Simulation summary

Al₂Ba in P6/mmm; r2SCAN; permittivity at 633 nm (ε1): 5.0; permittivity at 633 nm (ε2): 4.2
Ir₅TiMg₂Si₂ in P4/mbm; r2SCAN; permittivity at 633 nm (ε1): 8.2; permittivity at 633 nm (ε2): 19
NiMgLaGe₂ in P4/nmm; r2SCAN; mean Bader charge (La): 1.51 e; mean Bader charge (Mg): 1.48 e; mean Bader charge (Ni): -0.44 e; mean Bader charge (Ge): -1.28 e
La2WN3 in Immm; r2SCAN; electrons per atom (filled shells, N 2p): 4.0; band centre from the Fermi level (filled shells, N 2p): -3.73 eV